DFT results

A freestanding sheet of Hf2PtSe4Te2 (space group Cm) (number of layers: 1) was studied in HSE06+D3 (remark: doubtful), where its EA equals 4.37 eV. A freestanding sheet of SnGeSSe (space group P21/m) (number of layers: 1) was studied in HSE06@PBE, where its EA equals 3.61 eV. Within DFT (PBEsol), a NaAg2Cl3(110) slab (space group I4/mmm) (11.0 Å thin film) is found to have an EA of 3.75 eV. Within hybrid DFT (HSE06), a GeO2(001) slab (space group C2/m) (10.5 Å thin film) is found to have an EA of 5.02 eV. A (101) film of CaCl2 (about 14 Å thick) was studied in optB88-vdW, where its EA equals 2.19 eV. A neutral S monovacancy (VS) (site 1 of 2) in a sheet of HfTiSnS6 (simulation box of 36 atoms) was studied in DFT (PBEsol), where its EA equals 5.63 eV. Within DFT (PBEsol), the (11-20) surface of ZnAlPS (space group R3m) (9.6 Å film) is found to have an EA of 4.18 eV. Within DFT (PBEsol), a CaMgCu2P2(11-20) slab (space group P-3m1) (5.9 Å thin film) is found to have an EA of 3.94 eV.